- N$_{10}$Si$_{7}$Sr in No. 7, at 600 K: r²SCAN κ$_{ph}$ ∥ a 2.6 W/(m·K), lattice thermal conductivity κ$_{l}$ in the b direction 2.6 W/(m·K), lattice thermal conductivity along the c axis 3.3 W/(m·K)
- Gd$_{2}$GeO$_{5}$ in No. 15, at 600 K: r²SCAN κ$_{ph}$ ∥ a 1.6 W/(m·K), lattice thermal conductivity κ$_{l}$ in the b direction 1.5 W/(m·K), lattice thermal conductivity along the c axis 1.6 W/(m·K)
- AsGa, at 300 K: r²SCAN κ$_{ph}$ 44 W/(m·K), phonon thermal conductivity of the isotopically pure crystal 45 W/(m·K), lattice thermal conductivity at a grain size of 100 nm 17 W/(m·K), lattice thermal diffusivity α$_{L}$ 26 mm²/s, constant-volume volumetric heat capacity ρc_v 1.69 MJ/(m³ K), heat-capacity-weighted anharmonic linewidth-to-frequency ratio in percent 0.48 [experiment: thermal conductivity = 0.46 W/(cm K) (300 K)]
- Cr$_{5}$CsSe$_{8}$ in No. 12, at 600 K: r²SCAN κ$_{ph}$ ∥ a 1.3 W/(m·K), lattice thermal conductivity κ$_{l}$ in the b direction 2.8 W/(m·K), lattice thermal conductivity along the c axis 1.0 W/(m·K)
- Al$_{2}$AsMnO$_{8}$ in No. 65, at 600 K: r²SCAN+U κ$_{ph}$ 14 W/(m·K), phonon thermal conductivity of the isotopically pure crystal 14 W/(m·K), lattice thermal conductivity at a grain size of 100 nm 9.5 W/(m·K), lattice thermal diffusivity α$_{L}$ 3.3 mm²/s, constant-volume volumetric heat capacity ρc_v 4.10 MJ/(m³ K), heat-capacity-weighted anharmonic linewidth-to-frequency ratio in percent 2.0
- Fe$_{3}$O$_{3}$Se$_{2}$Sr$_{2}$ in No. 55, at 600 K: r²SCAN κ$_{ph}$ ∥ a 1.2 W/(m·K), lattice thermal conductivity κ$_{l}$ in the b direction 0.78 W/(m·K), lattice thermal conductivity along the c axis 1.9 W/(m·K)
- Ba$_{4}$S$_{3}$Se in No. 10, at 300 K: r²SCAN+rVV10 κ$_{ph}$ ∥ a 3.6 W/(m·K), lattice thermal conductivity κ$_{l}$ in the b direction 4.0 W/(m·K), lattice thermal conductivity along the c axis 4.2 W/(m·K)
- Al$_{2}$Se$_{4}$Sr in No. 66, at 300 K: r²SCAN+rVV10 κ$_{ph}$ ∥ a 4.3 W/(m·K), lattice thermal conductivity κ$_{l}$ in the b direction 1.9 W/(m·K), lattice thermal conductivity along the c axis 1.8 W/(m·K)
- AlInSe$_{3}$TeZn in No. 1, at 300 K: r²SCAN+rVV10 κ$_{ph}$ 5.6 W/(m·K), phonon thermal conductivity of the isotopically pure crystal 5.7 W/(m·K), lattice thermal conductivity at a grain size of 100 nm 3.0 W/(m·K), lattice thermal diffusivity α$_{L}$ 3.8 mm²/s, constant-volume volumetric heat capacity ρc_v 1.45 MJ/(m³ K), heat-capacity-weighted anharmonic linewidth-to-frequency ratio in percent 0.87
- AgAsO$_{6}$V in No. 15, at 600 K: r²SCAN κ$_{ph}$ ∥ a 4.0 W/(m·K), lattice thermal conductivity κ$_{l}$ in the b direction 3.4 W/(m·K), lattice thermal conductivity along the c axis 2.0 W/(m·K)
- B$_{2}$BiMnO$_{6}$ in No. 2, at 600 K: r²SCAN+U κ$_{ph}$ ∥ a 2.9 W/(m·K), lattice thermal conductivity κ$_{l}$ in the b direction 2.6 W/(m·K), lattice thermal conductivity along the c axis 2.3 W/(m·K)
- NiO$_{4}$W in No. 12, at 600 K: r²SCAN+U κ$_{ph}$ ∥ a 3.1 W/(m·K), lattice thermal conductivity κ$_{l}$ in the b direction 2.7 W/(m·K), lattice thermal conductivity along the c axis 2.9 W/(m·K)